Computed values

K4Mo2O6S2·3H2O in C2/c
functional: r2SCAN
elastic tensor component C44: 12.0 GPa
elastic tensor component C55: 8.4 GPa
elastic tensor component C66: 7.0 GPa
elastic tensor component C15: 3.2 GPa
elastic tensor component C25: -0.2 GPa
elastic tensor component C35: -0.5 GPa